First-principles data

compound	space group	case	expt.	functional	remark	result
BrI	Cmcm, no. 63	ε<sub>biax</sub> = -3% in the (001) plane	-	optPBE-vdW	doubtful: it relaxed to a cell whose proportions differ from the given one's by over 8%	reciprocal of the direction-averaged inverse hole effective mass 2.946 mₑ; strain-induced change in total energy 3.256 meV per atom; average in-plane stress (tensile positive) -0.378 GPa
calcium lutetium ruthenium oxide Ca<sub>2</sub>LuRuO<sub>6</sub>	C2/m, no. 12	-	-	HSE06	-	ρ<sub>calc</sub> 5.941 g/cm3; average nearest-neighbour interatomic distance 2.044 Å; unit cell dimension a 9.614 Å; b lattice parameter 5.660 Å; c-axis lattice parameter 5.626 Å; ∠(a, c) of the conventional cell 124.3 degrees
CsO2Cl	Cmcm	+3% biaxial strain in the (100) plane	-	r2SCAN	-	electron band mass 0.84 mₑ
AuF<sub>6</sub>P	F-43m, no. 216	-	-	HSE06	-	electron band mass 0.61 mₑ
Cd<sub>3</sub>MgS<sub>2</sub>Se<sub>2</sub>	Cmmm, no. 65	ε_[010] = +1%, uniaxial	-	LDA	-	theoretical band gap 0.00 eV
carbon diselenide	P4<sub>2</sub>/mnm, no. 136	optimized at 2 GPa from an initial P42/mnm cell	-	HSE06+D3	-	unit cell dimension a 5.205 Å; c-axis lattice parameter 5.857 Å; ρ<sub>calc</sub> 3.557 g/cm3; average nearest-neighbour interatomic distance 1.681 Å; min. NN distance for C 1.681 Å
Al<sub>3</sub>As<sub>3</sub>BN	Cm, no. 8	-	-	MS0	doubtful: it includes the strain energy of another functional's geometry	ΔE<sub>f</sub> -0.35 eV atom⁻¹
AsGa<sub>6</sub>P<sub>2</sub>Sb<sub>3</sub>	P3m1, no. 156	-	-	PBEsol	-	bulk modulus B 61 GPa
FLuO<sub>3</sub>Sr<sub>2</sub>	P4/nmm, no. 129	constrained to the Sr<sub>2</sub>ScO<sub>3</sub>F lattice	-	HSE06	-	average nearest-neighbour interatomic distance 2.194 Å; mean bond length between the Lu site and its 5 nearest neighbours 2.075 Å
Cu5SnSi	P4/mmm	-2% uniaxial strain along [110]	-	LDA	-	electronic density of states near the Fermi level (within about 0.2 eV) 0.286 states/eV per atom
Al<sub>2</sub>S<sub>2</sub>Se<sub>3</sub>	Cm, no. 8	ε_[010] = +2%, uniaxial	-	r2SCAN+D3(BJ)	-	theoretical minimum direct band gap 2.439 eV
Ru-Co-Ni-Ga compound RuCo<sub>4</sub>NiGa<sub>2</sub>	R-3m, no. 166	-	-	r2SCAN	-	ΔE<sub>f</sub> -0.11 eV atom⁻¹
LiLuRhSb	F-43m	-	-	PBEsol+DMFT	-	largest long-lived d-shell local moment in the paramagnetic state 0.000 μ_B; maximum instantaneous local moment of a d shell 1.133 μ_B
NbPtS<sub>2</sub>SeTe	P1, no. 1	ordering with P1 symmetry, 60% of pairs unlike	-	r2SCAN+D3(BJ)	-	ΔE<sub>f</sub> -0.66 eV atom⁻¹
TiSeS	P-4m2	-	-	r2SCAN	-	unit cell dimension a 7.105 Å; c-axis lattice parameter 10.04 Å; ρ<sub>calc</sub> 4.164 g/cm3; average nearest-neighbour interatomic distance 2.448 Å
cesium potassium thallium chloride CsK<sub>2</sub>TlCl<sub>4</sub>	P2/m, no. 10	-	-	SCAN	-	strong-absorption onset (α = 10 μm⁻¹) 4.834 eV; reflectivity at 589 nm 7.494 %; index of refraction n for 589 nm light 1.754; optical constant k at λ = 589 nm 0.000; index of refraction n for 193 nm light 1.421; optical constant k at λ = 193 nm 0.787
lithium iridium oxide Li<sub>5</sub>IrO<sub>4</sub>	C2/m, no. 12	-	-	r2SCAN	-	net spin moment 0.20 μ_B/atom
GeNi<sub>6</sub>Ru<sub>2</sub>Si<sub>3</sub>	Pm, no. 6	ε<sub>biax</sub> = +1% in the (100) plane, all other strains zero	-	PET-MAD-S 1.6 (machine-learned potential)	-	strain-induced change in total energy 3.150 meV per atom; average in-plane stress (tensile positive) 4.223 GPa
C8H9NSe	P-1	+0.75% biaxial strain in the (001) plane	-	r2SCAN+D3(BJ)	-	theoretical minimum direct band gap 2.250 eV
C4H6Cl10Ge4	P-1	-0.5% uniaxial strain along [010]	-	MACE-MPA-0+D3(BJ) (machine-learned potential)	-	volume 20.8 Å³/atom
LaN<sub>2</sub>OTa	Fmmm, no. 69	ε_[100] = +1.5%, uniaxial	unstrained LaN2OTa (phase not stated): optical gap = 2.0 eV (powder, diffuse reflectance onset)	HSE06	-	theoretical band gap 1.55 eV
Zr4GaSi	I422	-	-	HSE06	-	theoretical band gap 0.00 eV
Ca-Ag-Pb compound CaAgPb<sub>2</sub>	P4/nmm, no. 129	-	-	r2SCAN	without LO-TO splitting	ω<sub>max</sub>(Γ) 167 1/cm
lead mercury zinc telluride PbHg<sub>2</sub>ZnTe<sub>4</sub>	R3m, no. 160	-	-	LDA	-	reciprocal of the direction-averaged inverse hole effective mass 0.214 mₑ
lanthanum iron mercury oxide La<sub>2</sub>FeHgO<sub>6</sub>	R3, no. 146	ordering with R3 symmetry, 43% of pairs unlike	-	PET-OMat-S (machine-learned potential)	-	max. Γ phonon freq. (computed cell) 603.6 1/cm; total energy minus that of the R-3 configuration in which 57% of pairs are unlike 38.70 meV per atom
LaNiO3	Imma	-	-	optB86b-vdW	-	electronic density of states near the Fermi level (within about 0.2 eV) 0.334 states/eV per atom
cadmium zinc selenide CdZnSe<sub>2</sub>	Pmc2<sub>1</sub>, no. 26	-	-	HSE06	-	ΔE<sub>f</sub> -0.80 eV atom⁻¹
Ni-Cu-Al compound Ni<sub>3</sub>CuAl<sub>6</sub>	P3m1, no. 156	-	-	r2SCAN	-	unit cell dimension a 4.033 Å; c-axis lattice parameter 9.746 Å; ρ<sub>calc</sub> 4.856 g/cm3; average nearest-neighbour interatomic distance 2.409 Å; min. Cu–1NN distance 2.478 Å; longest center-to-vertex distance in the Cu coordination polyhedron 2.728 Å
B<sub>2</sub>FeInO<sub>6</sub>	R-3, no. 148	120-degree spiral spin configuration	-	HSE06	-	largest single-site spin moment (m<sub>max</sub>) 4.283 μ_B; total energy with respect to the ferromagnetically initialised state -6.255 meV per Fe atom
palladium silicide PdSi<sub>2</sub>	I4/mmm, no. 139	-	-	PET-MAD-S 1.6 (machine-learned potential)	doubtful: it relaxed to a cell whose proportions differ from the given one's by over 8%	ΔE<sub>f</sub> 0.08 eV atom⁻¹
lutetium oxyfluoride	R-3m, no. 166	-	-	MACE-MPA-0 (machine-learned potential)	-	bulk modulus B 149 GPa
AlBr<sub>4</sub>Ga<sub>3</sub>S<sub>4</sub>	Cm, no. 8	-	-	rVV10	-	bulk modulus B 23 GPa